Calculated properties

TiTaVRh [F4̄3m] was studied in DFT (r2SCAN), where its DOS near EF (about ±0.2 eV) equals 1.027 states/eV per atom, its average electron speed at the Fermi level equals 2.677 10⁵ m/s, its direction-averaged Drude plasma frequency equals 4.311 eV and its directionally averaged resistivity–mean free path product equals 10.08 10⁻¹⁶ Ω m².
Within vdW-DF, MgY₂Cd [P4mm] is found to have a DOS near EF (about ±0.2 eV) of 1.141 states/eV per atom and an average electron speed at the Fermi level of 3.323 10⁵ m/s.
Within DFT (r2SCAN), B2 RhAl is found to have a DOS near EF (about ±0.2 eV) of 0.261 states/eV per atom, an average electron speed at the Fermi level of 5.894 10⁵ m/s, a direction-averaged Drude plasma frequency of 4.988 eV and a directionally averaged resistivity–mean free path product of 17.33 10⁻¹⁶ Ω m².
Within hybrid DFT (HSE06), Sr₂Pt₂In [Immm] is found to have a DOS near EF (about ±0.2 eV) of 0.406 states/eV per atom.
Hf2VAu [P4/mmm] (on the lattice of Ti2VAu) was studied in WC, where its DOS near EF (about ±0.2 eV) equals 0.911 states/eV per atom and its average electron speed at the Fermi level equals 3.724 10⁵ m/s.
TiTaRu₄Al₂ [P4/mmm] was studied in optB88-vdW, where its DOS near EF (about ±0.2 eV) equals 0.623 states/eV per atom.
Sc₂Pd₃In₂ [R3̄m] was studied in HSE12s, where its DOS near EF (about ±0.2 eV) equals 0.265 states/eV per atom.
Within v2-sregTM, V₂Ru [P3̄m1] is found to have a DOS near EF (about ±0.2 eV) of 0.549 states/eV per atom.
Within DFT (r2SCAN), Ga₂SbS₄ [I4/m] (+2.4% (001) biaxial strain) (remark: doubtful: a missing or small moment may come from starting with too little spin, or none) is found to have a DOS near EF (about ±0.2 eV) of 0.691 states/eV per atom.
Within rev-vdW-DF2, Ta2Pd [P4/nmm] (+0.75% shear strain between [001] and [100]) is found to have a DOS near EF (about ±0.2 eV) of 0.810 states/eV per atom.
CaPtGeSi₂ [I4mm] (using the CaNiGeSi₂ cell parameters) was studied in DFT (LDA), where its DOS near EF (about ±0.2 eV) equals 0.237 states/eV per atom.
HfN [P6̄2m] was studied in DFT (LDA), where its DOS near EF (about ±0.2 eV) equals 0.623 states/eV per atom.
Within HSE12s, Ti₃Pb [P6₃/mmc] is found to have a DOS near EF (about ±0.2 eV) of 0.881 states/eV per atom.
Within DFT (r2SCAN), SrMgAu2Sn2 [P-3m1] (on the lattice of SrMgAu2Ga2) is found to have a DOS near EF (about ±0.2 eV) of 0.342 states/eV per atom.
Within BEEF-vdW, SrNiZnGa [R3m] is found to have a DOS near EF (about ±0.2 eV) of 0.571 states/eV per atom and an average electron speed at the Fermi level of 4.250 10⁵ m/s.
Nb₂HfC₃ [Immm] (using the Nb₂TiC₃ cell parameters) was studied in DFT (r2SCAN), where its DOS near EF (about ±0.2 eV) equals 0.276 states/eV per atom, its direction-averaged Drude plasma frequency equals 6.413 eV and its directionally averaged resistivity–mean free path product equals 9.774 10⁻¹⁶ Ω m².